First-principles data

Crystal	Space group	Functional	Size of the spin moment per uranium atom with spin-orbit interaction included [μ_B]
NaU2Se6 (sodium uranium selenide)	Immm	r2SCAN+rVV10	1.82